First-principles data

Within TM, In7P6As (P1) is found to have a computed widest band gap in the vicinity of the Fermi level of 0.709 eV and a computed energy of the lowest unoccupied state relative to the highest occupied state of 0.709 eV.